Simulation summary

- monoclinic zirconium dichloride (ZrCl2) (C2/m, #12): a learned potential, which relaxed it where DFT didn't volume V from ML-potential-only geometry optimization 22.90 Å^3/atom, ΔEf (MLIP-only relaxation) -1.802 eV atom⁻¹
- tetragonal Al3 B2 O20 P5 (I-4, #82): DFT (r2SCAN) crystallographic density Dx 2.50 g/cm^3, signed distance to the hull of all other phases (positive above) 34 meV/atom, cohesive energy Ec 5.90 eV atom⁻¹
- Pb2SnC12ClF5 (P1), no spin: r2SCAN+rVV10 computed band gap 0.2 eV
- CsMnFeN2 (Cmme): DFT (r2SCAN) formation energy from the elements -0.3 eV atom⁻¹
- monoclinic Ag1 Br4 Lu1 (P2/c, #13): r2SCAN+rVV10 net magnetic moment μ 0.0 Bohr magnetons per atom
- tetragonal B1 H4 K1 O4 (I-4, #82), start: r²SCAN: GW (G0W0 from r2SCAN) computed band gap 9.0 eV
- BaSiO3 (R-3m): DFT (r2SCAN) crystallographic density Dx 5.98 g/cm^3, signed distance to the hull of all other phases (positive above) 256 meV/atom, cohesive energy Ec 6.03 eV atom⁻¹; vs experimental value: BaSiO3 (orthorhombic, P212121): density = 4.399 g/cm³ (298 K)
- trigonal C2 N2 O2 Zn1 (P-3m1, #164): r2SCAN+rVV10 volume per atom 12 Å^3/atom